Computed values

crystal  symmetry  measured  method  remark  formation energy [eV per atom]
plutonium bromide (PuBr3)  #63  formation enthalpy -187.8 kcal/mol, or -2.036 eV/atom (298 K)  PET-OMat-S (machine-learned potential)  doubtful: it includes the strain energy of another functional's geometry  -1.7
titanium tantalum molybdenum carbide (Ti2TaMoC3)  #2  -  PBEsol  -  -0.7